{"compound": "TaZr2TiSi8", "space_group": "Amm2", "method": "PET-OMAD-S (machine-learned potential)", "Voigt–Reuss–Hill shear modulus [GPa]": 91.76, "Young's modulus (Voigt–Reuss–Hill average) [GPa]": 225.3, "polycrystalline Poisson's ratio ν (Hill average)": 0.227, "longitudinal sound velocity v_l (polycrystalline) [km s⁻¹]": 6.713, "transverse wave speed c_T in a polycrystalline solid [km s⁻¹]": 3.988, "θ_D from elastic constants [K]": 530.1}
{"compound": "HfTaNb2N4", "space_group": "P3m1", "method": "PET-MAD-S 1.6 (machine-learned potential)", "Voigt–Reuss–Hill shear modulus [GPa]": 184.2, "Young's modulus (Voigt–Reuss–Hill average) [GPa]": 443.2, "elastic stiffness constant C11 [GPa]": 501.8, "elastic stiffness constant C12 [GPa]": 164.6, "elastic stiffness constant C13 [GPa]": 85.41, "elastic stiffness constant C33 [GPa]": 565.0}
{"compound": "CdHg2SeTe2", "space_group": "P3m1", "method": "r2SCAN meta-GGA", "Voigt–Reuss–Hill shear modulus [GPa]": 13.55, "Young's modulus (Voigt–Reuss–Hill average) [GPa]": 36.79, "elastic stiffness constant C11 [GPa]": 65.92, "elastic stiffness constant C12 [GPa]": 34.74, "elastic stiffness constant C13 [GPa]": 29.17, "elastic stiffness constant C33 [GPa]": 69.27}
{"compound": "Al3AsSb2", "space_group": "I-4m2", "method": "PET-OMat-S (machine-learned potential)", "Voigt–Reuss–Hill shear modulus [GPa]": 31.34, "Young's modulus (Voigt–Reuss–Hill average) [GPa]": 78.71, "elastic stiffness constant C11 [GPa]": 101.2, "elastic stiffness constant C12 [GPa]": 21.14, "elastic stiffness constant C13 [GPa]": 39.05, "elastic stiffness constant C33 [GPa]": 82.22}
{"compound": "CdS", "space_group": "P63mc", "system": "on the lattice of HgS", "method": "PET-OMat-S (machine-learned potential)", "Voigt–Reuss–Hill shear modulus [GPa]": 18.03, "Young's modulus (Voigt–Reuss–Hill average) [GPa]": 47.85, "elastic stiffness constant C11 [GPa]": 71.21, "elastic stiffness constant C12 [GPa]": 36.79, "elastic stiffness constant C13 [GPa]": 29.67, "elastic stiffness constant C33 [GPa]": 79.63, "expt.": "unstrained CdS (P63mc): C11 85.6 GPa, C13 47.9 GPa; unstrained CdS (greenockite, P63mc): C33 94.8 GPa (single crystal, 298 K, constant electric field); unstrained CdS (hexagonal, P63mc): shear modulus 15 GPa (polycrystal, 293 K), Young's modulus 42 GPa (polycrystal, 293 K), C12 52.08 GPa (single crystal, 298 K)"}
{"compound": "Ti2RhGa", "space_group": "Pmmm", "method": "PET-OMat-S (machine-learned potential)", "Voigt–Reuss–Hill shear modulus [GPa]": 36.54, "Young's modulus (Voigt–Reuss–Hill average) [GPa]": 101.0, "polycrystalline Poisson's ratio ν (Hill average)": 0.382, "longitudinal sound velocity v_l (polycrystalline) [km s⁻¹]": 5.126, "transverse wave speed c_T in a polycrystalline solid [km s⁻¹]": 2.241, "θ_D from elastic constants [K]": 303.4}
{"compound": "Ga3PAs2", "space_group": "P3m1", "method": "PBE+D3(BJ)", "Voigt–Reuss–Hill shear modulus [GPa]": 44.23, "Young's modulus (Voigt–Reuss–Hill average) [GPa]": 110.8, "elastic stiffness constant C11 [GPa]": 141.5, "elastic stiffness constant C12 [GPa]": 45.48, "elastic stiffness constant C13 [GPa]": 36.74}
{"compound": "Ge5Si7", "space_group": "P3m1", "method": "MACE-MPA-0 (machine-learned potential)", "Voigt–Reuss–Hill shear modulus [GPa]": 45.17, "Young's modulus (Voigt–Reuss–Hill average) [GPa]": 114.0, "elastic stiffness constant C11 [GPa]": 149.2, "elastic stiffness constant C12 [GPa]": 50.24, "elastic stiffness constant C13 [GPa]": 40.06, "elastic stiffness constant C33 [GPa]": 157.4}
{"compound": "CuCaP", "space_group": "P-62m", "method": "DFT (PBEsol)", "Voigt–Reuss–Hill shear modulus [GPa]": 47.74, "Young's modulus (Voigt–Reuss–Hill average) [GPa]": 120.5, "elastic stiffness constant C11 [GPa]": 129.5, "elastic stiffness constant C12 [GPa]": 55.61, "elastic stiffness constant C13 [GPa]": 56.83, "elastic stiffness constant C33 [GPa]": 169.1}
{"compound": "Li2Y", "space_group": "Fd-3m", "system": "on the lattice of Li2Ca", "method": "MACE-MPA-0 (machine-learned potential)", "Voigt–Reuss–Hill shear modulus [GPa]": 5.76, "Young's modulus (Voigt–Reuss–Hill average) [GPa]": 14.84, "elastic stiffness constant C11 [GPa]": 16.00, "elastic stiffness constant C12 [GPa]": 9.57, "elastic stiffness constant C44 [GPa]": 8.51, "polycrystalline Poisson's ratio ν (Hill average)": 0.289}
{"compound": "PdIrGe", "space_group": "P4/nmm", "method": "SevenNet-l3i5 (machine-learned potential)", "Voigt–Reuss–Hill shear modulus [GPa]": 17.99, "Young's modulus (Voigt–Reuss–Hill average) [GPa]": 51.77, "elastic stiffness constant C11 [GPa]": 170.6, "elastic stiffness constant C12 [GPa]": 100.0, "elastic stiffness constant C13 [GPa]": 124.7, "elastic stiffness constant C33 [GPa]": 296.5}
{"compound": "W2Mo2S7Se", "space_group": "Cm", "method": "PET-OMat-S+D3(BJ) (machine-learned potential)", "Voigt–Reuss–Hill shear modulus [GPa]": 37.07, "Young's modulus (Voigt–Reuss–Hill average) [GPa]": 91.67, "polycrystalline Poisson's ratio ν (Hill average)": 0.237}
{"compound": "In3PAs2", "space_group": "Imm2", "method": "DFT (PBEsol)", "remark": "doubtful", "Voigt–Reuss–Hill shear modulus [GPa]": 26.14, "Young's modulus (Voigt–Reuss–Hill average) [GPa]": 68.34, "polycrystalline Poisson's ratio ν (Hill average)": 0.307, "estimated Vickers hardness (empirical correlation) [GPa]": 3.947, "longitudinal sound velocity v_l (polycrystalline) [km s⁻¹]": 4.197, "transverse wave speed c_T in a polycrystalline solid [km s⁻¹]": 2.214}
{"compound": "MgSeO4", "space_group": "Cmcm", "method": "DFT (PBEsol)", "Voigt–Reuss–Hill shear modulus [GPa]": 42.23, "Young's modulus (Voigt–Reuss–Hill average) [GPa]": 103.5, "polycrystalline Poisson's ratio ν (Hill average)": 0.226, "longitudinal sound velocity v_l (polycrystalline) [km s⁻¹]": 5.606, "transverse wave speed c_T in a polycrystalline solid [km s⁻¹]": 3.337}
{"compound": "Mg2RuRhNi4C2", "space_group": "I4/mmm", "method": "PET-OMat-S (machine-learned potential)", "Voigt–Reuss–Hill shear modulus [GPa]": 85.29, "Young's modulus (Voigt–Reuss–Hill average) [GPa]": 221.4, "elastic stiffness constant C11 [GPa]": 264.1, "elastic stiffness constant C12 [GPa]": 150.2, "elastic stiffness constant C13 [GPa]": 100.6, "elastic stiffness constant C33 [GPa]": 426.9}
{"compound": "AuI", "space_group": "P42/ncm", "method": "rev-vdW-DF2", "Voigt–Reuss–Hill shear modulus [GPa]": 6.83, "Young's modulus (Voigt–Reuss–Hill average) [GPa]": 17.89, "elastic stiffness constant C11 [GPa]": 26.09, "elastic stiffness constant C12 [GPa]": 9.16, "elastic stiffness constant C13 [GPa]": 11.71}